Q: What does DD-PBE0 on HSE06 geometries give for Ni incorporated on the Zr sublattice (NiZr) in monoclinic zirconium dioxide [P2₁/c, monoclinic] (charge 0, spin 1, about C1 symmetry, nucleus: Zr with 7 O at 2.05 to 2.28 Å, 3.87 Å from the atom with the most spin) (remark: hardly checked against measurements for such a metal; a lower, rearranged state exists; the isotropic part lacks core polarization)?
A: The axial ⁹¹Zr hyperfine coupling b (A∥ = a + 2b) is 0.18 MHz.